Simulation summary

Crystal & Space group & System & Method & Result \\
\hline
AuK2Br4 & P4/mmm, No. 123 & neutral K vacancy, 28-atom cell & LDA & mean density of states in a window of roughly ±0.4 eV centred on E_F 0.325 states/eV per atom \\
Ta3B4 & Immm, No. 71 & Pb atom occupying a Ta lattice site (7-fold site), 1 in 15 & BEEF-vdW & mean density of states in a window of roughly ±0.4 eV centred on E_F 0.285 states/eV per atom \\
γ′-AlNi3 & - & Cu atom occupying a Ni lattice site, 1 in 24 & r2SCAN & mean density of states in a window of roughly ±0.4 eV centred on E_F 0.615 states/eV per atom; spin polarization near the Fermi level -49.49 %; total spin moment m_s of the cell 6.405 μ_B; largest local spin magnetic moment μ_spin 0.403 μ_B \\
CuPd6Nb & P4/mmm, No. 123 & neutral Pd antisite on the Cu site, 32-atom cell & r2SCAN+D3(BJ) & mean density of states in a window of roughly ±0.4 eV centred on E_F 0.731 states/eV per atom \\
Al3B4N6As & R3m, No. 160 & Ge atom occupying a B lattice site (site 1 of 4), 25% Ge & rev-vdW-DF2 & mean density of states in a window of roughly ±0.4 eV centred on E_F 0.169 states/eV per atom \\
L12 Cu3Pd & Pm-3m, No. 221 & vanadium atom occupying a Pd lattice site, 1 in 8 & r2SCAN+rVV10 & mean density of states in a window of roughly ±0.4 eV centred on E_F 0.401 states/eV per atom; spin polarization near the Fermi level 11.68 %; total spin moment m_s of the cell 3.338 μ_B; largest local spin magnetic moment μ_spin 2.170 μ_B \\
Ti6Ge2Si & P31m & - & PBEsol & mean density of states in a window of roughly ±0.4 eV centred on E_F 0.707 states/eV per atom \\
NbVMn2 & P4/mmm & Mg substituting for Mn, 6.25% Mg & PBEsol & mean density of states in a window of roughly ±0.4 eV centred on E_F 0.596 states/eV per atom \\